PET-MAD predicts that Pt3InSn5 (space group Imm2) (temperature: 1200) has a difference between the largest and the smallest expansion along the cell's axes, from 300 K to 1200 K, in dynamics under a universal potential of 0.3 10⁻⁶/K.